{"formula": "hydroxylated bixbyite In2O3(111), with 3.4 bridging OH per nm²", "case": "C atom (in CHO2; bonded to H and 2 O) of the adsorbed product of the step OH* + HCOOH → O2CH* + H2O, coverage 0.56 per nm²", "xc": "r2SCAN+rVV10", "remark": "the product may have lower forms", "bond length C-H [Å]": 1.10, "shortest bond length C-O [Å]": 1.25, "longest bond length C-O [Å]": 1.26, "height above the adsorbate-free surface's top heavy atom [Å]": 1.2}
{"formula": "Hf0.5Zr0.5O2 with the monoclinic P21/c structure and dual cation substitution by Ca (6.25%) and Ta (12.5%)", "case": "cell and ions relaxed to zero stress, single Hf13Zr13Ta4Ca2O64 SQS cell", "xc": "DFT-LDA", "mean static permittivity (at fixed strain)": 19.0, "lowest principal static permittivity (at fixed strain)": 15.4, "middle principal static permittivity (at fixed strain)": 19.8, "highest principal static permittivity (at fixed strain)": 21.8}
{"formula": "SiH2Cl* on CsCl-structured RuSi(110), Ru/Si-terminated, precovered with 12.3 O nm⁻²", "case": "lateral cell area: 0.97 nm²", "xc": "rev-vdW-DF2", "remark": "this method missed its lab check on clean surfaces; the surface itself rearranges; the layer rearranges into a lower form than its reference; the search may have missed a lower arrangement of the layer; may include a further rebuilding of the surface", "formation energy (against SiH4(g), HCl(g) and H2(g)) [eV]": -1.00, "change in adsorption energy from the clean surface (positive if weaker) [eV]": 1.22}
{"formula": "zinc-blende InSb", "sg": "No. 216", "case": "ruthenium interstitial defect (Ru_i)", "xc": "r2SCAN+rVV10 with HSE06 band edges", "remark": "a lower state may be missing; a further charge may be stable; a charge may not be stable; the guest may have taken a host atom's site; this method missed its lab check", "highest stable charge [e]": 2}
{"formula": "RhAl", "sg": "No. 221", "case": "cadmium diffusion by exchange with a vacancy, occupying the Rh lattice site, associated with a missing Rh atom", "xc": "RPBE on r2SCAN geometries", "remark": "not checked against measurements; may not be converged with the cell's size", "solute-vacancy binding energy (positive if they attract) [eV]": 0.22}
{"formula": "monoclinic Ga2O3", "case": "aluminum–zinc defect pair (AlGa–ZnGa), charge state -1, at the Ga site coordinated by 6 O at 1.94–2.07 Å", "xc": "DFT (r2SCAN)", "Bader charge of O (one atom 1.2 Å from the defect's centre) [e]": -1.41, "Bader charge of O (one atom 1.5 Å from the defect's centre) [e]": -1.39, "Bader charge of O (one atom 2.4 Å from the defect's centre) [e]": -1.39, "Bader charge of O (one atom 2.5 Å from the defect's centre, the lower in value of 2 sorts there) [e]": -1.39, "Bader charge of O (one atom 2.5 Å from the defect's centre, the higher in value of 2 sorts there) [e]": -1.29, "Bader charge of O (one atom 2.6 Å from the defect's centre) [e]": -1.30}
{"formula": "bare Ir(111)", "case": "ordered monolayer of the phosphonic acid C11H26NO3P (R-PO(OH)2 → RPO3H* + ½ H2, R = 11-aminoundecyl), 3.93 molecules per nm², 1 per cell", "xc": "rev-vdW-DF2", "remark": "not checked against measurements", "work function of the uncoated surface [eV]": 5.78}
{"formula": "polar orthorhombic HfO2 (space group 29) with cation-site La at 6.25% and compensating O vacancies on 1.56% of the O sublattice", "case": "ε = 0% (biaxial), (111) film, Hf30La2O63 SQS supercell, uniform P reversal along the tetragonal-mediated path", "xc": "DFT (PBEsol)", "remark": "not checked against measurements; the tetragonal structure is distorted", "switching barrier [meV per formula unit]": 64.7, "energy of the reversed state relative to the start, with the dopants left in place [meV per formula unit]": 41.8, "spontaneous polarization (half the charge switched along c) [μC/cm²]": 48.1}